1. monoclinic HfO<sub>2</sub> [P2<sub>1</sub>/c], Ru substitutional on Hf, net spin 2 μB at charge 0 and 1 μB at charge -1: r²SCAN (remark: the host also self-traps holes; from an extrapolated curve; such barriers missed their lab check, and real ones can be far lower) classical capture barrier from the configuration-coordinate curves (hole capture at charge -1) 0.72 eV